Simulation summary

- (100)-oriented As2Ru2Sr surface in No. 139, d_slab = 4.2 Å: PET-OMat-S (machine-learned potential) surface energy 1.25 J/m²